When the reaction Mo(PhEt)2 → Mo(PhEt)* + PhEt (Mo(PhEt)2 = bis(ethylbenzene)molybdenum) on α-cristobalite SiO2(101) surface with 4.9 Cl atoms per nm² (1.63 nm² supercell, gas pressure 10 Pa) is calculated with transition-state theory on rev-vdW-DF2//r²SCAN+rVV10 (remark: this method missed its lab check on sticking probabilities; a higher saddle may lie on the way; a lower path may exist; an upper limit), the log10 of the net turnover frequency in s⁻¹ at 150 °C, neglecting competing reactions is -25.6, the log10 of the net turnover frequency in s⁻¹ at 250 °C, neglecting competing reactions is -20.9, the log10 of the net turnover frequency in s⁻¹ at 350 °C, neglecting competing reactions is -17.6 and the log10 of the net turnover frequency in s⁻¹ at 450 °C, neglecting competing reactions is -15.2.
We ran transition-state theory on optB88-vdW//r²SCAN+rVV10 on the reaction Ru(EtCp)2 → Ru(EtCp)* + EtCp* (Ru(EtCp)2 = bis(ethylcyclopentadienyl)ruthenium) at a full inhibitor layer of aniline (bound by aniline → aniline*; 3.3 per nm²) on a-HfO2 (F coverage: 6.7 nm⁻²) (1.19 nm² supercell, gas pressure 10 Pa) (remark: not checked against measurements; from a constrained structure, not a true saddle; one patch of a glass that a learned potential made; the final products' energy is unknown; the slab has a lower form; with estimated vibrations) and found that its log10 of the net turnover frequency in s⁻¹ at 150 °C, neglecting competing reactions is -42.7, its log10 of the net turnover frequency in s⁻¹ at 250 °C, neglecting competing reactions is -34.7 and its log10 of the net turnover frequency in s⁻¹ at 350 °C, neglecting competing reactions is -29.3.
We ran transition-state theory on r²SCAN+rVV10 on the reaction [C6H5N]H* + Mn(iPr-amd)2 → [C6H5N]Mn(iPr-amd)* + HiPr-amd (Mn(iPr-amd)2 = bis(N,N'-diisopropylacetamidinato)manganese) at a full inhibitor layer of aniline (bound by aniline → C6H6N* + ½ H2; 4.5 per nm²) on bare TiN(100) (1.78 nm² cell, gas at 10 Pa) (remark: not checked against measurements; a structure isn't fully relaxed; from a constrained structure, not a true saddle; the final products' energy is unknown; with estimated vibrations) and found that its log10 of the net turnover frequency in s⁻¹ at 150 °C, neglecting competing reactions is -56.7, its log10 of the net turnover frequency in s⁻¹ at 250 °C, neglecting competing reactions is -46.8 and its log10 of the net turnover frequency in s⁻¹ at 350 °C, neglecting competing reactions is -40.0.
When the reaction Hf(MeCp)2Me2 → Hf(MeCp)Me2* + MeCp* (Hf(MeCp)2Me2 = dimethylbis(methylcyclopentadienyl)hafnium) at a full inhibitor layer of acetylacetone (enol) (bound by Hacac → C5H7O2* + ½ H2; 2.7 per nm²) on bare (110) face of tungsten (1.48 nm² supercell, gas pressure 10 Pa) is calculated with transition-state theory on r²SCAN+rVV10 (remark: not checked against measurements; from a constrained structure, not a true saddle; the final products' energy is unknown; the inhibitors move aside, over an unknown barrier; with estimated vibrations), the log10 of the net turnover frequency in s⁻¹ at 150 °C, neglecting competing reactions is -80.9, the log10 of the net turnover frequency in s⁻¹ at 250 °C, neglecting competing reactions is -66.1 and the log10 of the net turnover frequency in s⁻¹ at 350 °C, neglecting competing reactions is -55.9.